Compound; Symmetry; Case; Method; Remark; Result; measured
IrSiSe3; P-31m; temperature: 300; Boltzmann equation in r²SCAN+rVV10; -; "average κ_lat (r2SCAN+vdW, 300 K) 21.0 W/m·K; smallest principal value of the lattice thermal conductivity tensor at 300 K from the Boltzmann transport equation with r²SCAN 1.54 W/m·K; max/min LTC anisotropy at 300 K (DFT-r2SCAN + BTE) 19.87; average relative linewidth ⟨Γ/ω⟩ at 300 K from the r2SCAN phonon Boltzmann equation 0.44 %; relative coherence contribution to the lattice thermal conductivity at 300 K (BTE, r2SCAN) 0.44 %"; -
manganese vanadium sulfide Mn3VS4; Pm-3m; temperature: 300; Boltzmann equation in r²SCAN+rVV10; without scattering by spins; "average κ_lat (r2SCAN+vdW, 300 K) 9.4 W/m·K; smallest principal value of the lattice thermal conductivity tensor at 300 K from the Boltzmann transport equation with r²SCAN 9.39 W/m·K; max/min LTC anisotropy at 300 K (DFT-r2SCAN + BTE) 1.00"; -
c-BN; -; temperature: 300; Boltzmann equation in r²SCAN+rVV10; -; "average κ_lat (r2SCAN+vdW, 300 K) 867.9 W/m·K; smallest principal value of the lattice thermal conductivity tensor at 300 K from the Boltzmann transport equation with r²SCAN 867.87 W/m·K; max/min LTC anisotropy at 300 K (DFT-r2SCAN + BTE) 1.00; average relative linewidth ⟨Γ/ω⟩ at 300 K from the r2SCAN phonon Boltzmann equation 0.00 %; relative coherence contribution to the lattice thermal conductivity at 300 K (BTE, r2SCAN) 0.00 %"; thermal conductivity = 749 W/(m K) (cubic, 300 K)
ZrRuOsSn intermetallic; F-43m; temperature: 300; Boltzmann equation in r²SCAN+rVV10; -; "average κ_lat (r2SCAN+vdW, 300 K) 19.4 W/m·K; smallest principal value of the lattice thermal conductivity tensor at 300 K from the Boltzmann transport equation with r²SCAN 19.42 W/m·K; max/min LTC anisotropy at 300 K (DFT-r2SCAN + BTE) 1.00; average relative linewidth ⟨Γ/ω⟩ at 300 K from the r2SCAN phonon Boltzmann equation 0.27 %; relative coherence contribution to the lattice thermal conductivity at 300 K (BTE, r2SCAN) 0.57 %"; -
GeS; Cmc21; temperature: 300; Boltzmann equation in r²SCAN+D4; -; "average κ_lat (r2SCAN+vdW, 300 K) 6.6 W/m·K; smallest principal value of the lattice thermal conductivity tensor at 300 K from the Boltzmann transport equation with r²SCAN 2.28 W/m·K; max/min LTC anisotropy at 300 K (DFT-r2SCAN + BTE) 5.38; average relative linewidth ⟨Γ/ω⟩ at 300 K from the r2SCAN phonon Boltzmann equation 1.24 %; relative coherence contribution to the lattice thermal conductivity at 300 K (BTE, r2SCAN) 1.16 %"; GeS (Pnma): thermal conductivity = 2 W/(m K) (single crystal, 298 K, approximate)
ScBr2Cl; C2/m; temperature: 300; Boltzmann equation in r²SCAN+rVV10; -; "average κ_lat (r2SCAN+vdW, 300 K) 3.1 W/m·K; smallest principal value of the lattice thermal conductivity tensor at 300 K from the Boltzmann transport equation with r²SCAN 0.62 W/m·K; max/min LTC anisotropy at 300 K (DFT-r2SCAN + BTE) 8.97; average relative linewidth ⟨Γ/ω⟩ at 300 K from the r2SCAN phonon Boltzmann equation 2.84 %; relative coherence contribution to the lattice thermal conductivity at 300 K (BTE, r2SCAN) 6.90 %"; -
zinc cobalt sulfide ZnCoS2; R3m; temperature: 300; Boltzmann equation in r²SCAN+rVV10; without scattering by spins; "average κ_lat (r2SCAN+vdW, 300 K) 46.5 W/m·K; smallest principal value of the lattice thermal conductivity tensor at 300 K from the Boltzmann transport equation with r²SCAN 43.88 W/m·K; max/min LTC anisotropy at 300 K (DFT-r2SCAN + BTE) 1.09"; -
CuCdBeGaTe4; I-4; temperature: 300; Boltzmann equation in r²SCAN+rVV10; -; "average κ_lat (r2SCAN+vdW, 300 K) 7.4 W/m·K; smallest principal value of the lattice thermal conductivity tensor at 300 K from the Boltzmann transport equation with r²SCAN 6.65 W/m·K; max/min LTC anisotropy at 300 K (DFT-r2SCAN + BTE) 1.16; average relative linewidth ⟨Γ/ω⟩ at 300 K from the r2SCAN phonon Boltzmann equation 0.99 %; relative coherence contribution to the lattice thermal conductivity at 300 K (BTE, r2SCAN) 0.78 %"; -
potassium vanadium oxide K3V5O14; P-1; temperature: 300; Boltzmann equation in r²SCAN+rVV10; -; "average κ_lat (r2SCAN+vdW, 300 K) 0.72 W/m·K; smallest principal value of the lattice thermal conductivity tensor at 300 K from the Boltzmann transport equation with r²SCAN 0.59 W/m·K; max/min LTC anisotropy at 300 K (DFT-r2SCAN + BTE) 1.45; average relative linewidth ⟨Γ/ω⟩ at 300 K from the r2SCAN phonon Boltzmann equation 4.74 %; relative coherence contribution to the lattice thermal conductivity at 300 K (BTE, r2SCAN) 42.25 %"; -
cubic Mg2Sn; -; temperature: 300; Boltzmann equation in r²SCAN+rVV10; -; "average κ_lat (r2SCAN+vdW, 300 K) 8.6 W/m·K; smallest principal value of the lattice thermal conductivity tensor at 300 K from the Boltzmann transport equation with r²SCAN 8.64 W/m·K; max/min LTC anisotropy at 300 K (DFT-r2SCAN + BTE) 1.00; average relative linewidth ⟨Γ/ω⟩ at 300 K from the r2SCAN phonon Boltzmann equation 1.14 %; relative coherence contribution to the lattice thermal conductivity at 300 K (BTE, r2SCAN) 2.17 %"; thermal conductivity = 9.2 W/(m K) (antifluorite, 300 K)
gallium aluminum antimonide GaAl7Sb8; F-43m; temperature: 300; Boltzmann equation in r²SCAN+rVV10; -; "average κ_lat (r2SCAN+vdW, 300 K) 41.5 W/m·K; smallest principal value of the lattice thermal conductivity tensor at 300 K from the Boltzmann transport equation with r²SCAN 41.54 W/m·K; max/min LTC anisotropy at 300 K (DFT-r2SCAN + BTE) 1.00; average relative linewidth ⟨Γ/ω⟩ at 300 K from the r2SCAN phonon Boltzmann equation 0.26 %"; -
gallium molybdenum sulfide Ga3Mo2S7; P-6; temperature: 300; Boltzmann equation in r²SCAN+rVV10; -; "average κ_lat (r2SCAN+vdW, 300 K) 32.9 W/m·K; smallest principal value of the lattice thermal conductivity tensor at 300 K from the Boltzmann transport equation with r²SCAN 1.38 W/m·K; max/min LTC anisotropy at 300 K (DFT-r2SCAN + BTE) 35.15; average relative linewidth ⟨Γ/ω⟩ at 300 K from the r2SCAN phonon Boltzmann equation 0.40 %; relative coherence contribution to the lattice thermal conductivity at 300 K (BTE, r2SCAN) 2.00 %"; -
rubidium copper niobium telluride Rb2CuNbTe4; Fddd; temperature: 300; Boltzmann equation in r²SCAN+rVV10; -; "average κ_lat (r2SCAN+vdW, 300 K) 0.53 W/m·K; smallest principal value of the lattice thermal conductivity tensor at 300 K from the Boltzmann transport equation with r²SCAN 0.27 W/m·K; max/min LTC anisotropy at 300 K (DFT-r2SCAN + BTE) 3.15; average relative linewidth ⟨Γ/ω⟩ at 300 K from the r2SCAN phonon Boltzmann equation 4.78 %; relative coherence contribution to the lattice thermal conductivity at 300 K (BTE, r2SCAN) 19.84 %"; -
GaAl4As5; P3m1; temperature: 300; Boltzmann equation in r²SCAN+rVV10; -; "average κ_lat (r2SCAN+vdW, 300 K) 45.8 W/m·K; smallest principal value of the lattice thermal conductivity tensor at 300 K from the Boltzmann transport equation with r²SCAN 29.50 W/m·K; max/min LTC anisotropy at 300 K (DFT-r2SCAN + BTE) 1.83; average relative linewidth ⟨Γ/ω⟩ at 300 K from the r2SCAN phonon Boltzmann equation 0.29 %; relative coherence contribution to the lattice thermal conductivity at 300 K (BTE, r2SCAN) 0.17 %"; -
VPS3; C2/m; temperature: 300; Boltzmann equation in r²SCAN+rVV10; without scattering by spins; "average κ_lat (r2SCAN+vdW, 300 K) 19.6 W/m·K; smallest principal value of the lattice thermal conductivity tensor at 300 K from the Boltzmann transport equation with r²SCAN 2.42 W/m·K; max/min LTC anisotropy at 300 K (DFT-r2SCAN + BTE) 12.10"; -
indium aluminum phosphide InAlP2; I-42d; temperature: 300; Boltzmann equation in r²SCAN+rVV10; -; "average κ_lat (r2SCAN+vdW, 300 K) 28.6 W/m·K; smallest principal value of the lattice thermal conductivity tensor at 300 K from the Boltzmann transport equation with r²SCAN 27.99 W/m·K; max/min LTC anisotropy at 300 K (DFT-r2SCAN + BTE) 1.03; average relative linewidth ⟨Γ/ω⟩ at 300 K from the r2SCAN phonon Boltzmann equation 0.58 %; relative coherence contribution to the lattice thermal conductivity at 300 K (BTE, r2SCAN) 0.52 %"; -